Simulation summary

Crystal, Space group, Theory, Energy of mixing from CsAu and KAu in the Pm-3m structure [meV/atom]
Cs3KAu4, #229, MS2, 17.33